{"formula": "P6̄2m Pd₂Si(101̄0) covered by Im3̄m Cr(111)", "xc": "r2SCAN+rVV10", "W_sep [J m-2]": 3.96, "shortest nearest-neighbor distance across the interface [Å]": 2.45, "contact potential [eV]": -0.906}
{"formula": "P63/mmc Ru2B3(10-12) on Pmc21 ScAlN2(010) [wurtzite (10-10)]", "xc": "r2SCAN+rVV10", "shortest nearest-neighbor distance across the interface [Å]": 1.39, "dipole potential step across the interface [eV]": 2.72}
{"formula": "R3̄m SnSb₂Te₄(0001) covered by Fm3̄m PrH₂(111)", "xc": "r2SCAN+rVV10", "shortest nearest-neighbor distance across the interface [Å]": 2.95, "dipole potential step across the interface [eV]": -1.30}
{"formula": "GaP₁₋ₓSbₓ (x = 0.4375)/GaP heterojunction on GaAs₀.₇₅P₀.₂₅(001)", "xc": "HSE06+SOC", "conduction-band offset (GaP minus GaP₀.₅₆₂₅Sb₀.₄₃₇₅) [eV]": -0.193, "valence-band offset (GaP₀.₅₆₂₅Sb₀.₄₃₇₅ minus GaP) [eV]": 0.732, "computed bandgap of GaP₀.₅₆₂₅Sb₀.₄₃₇₅ [eV]": 1.22, "computed bandgap of GaP [eV]": 1.76}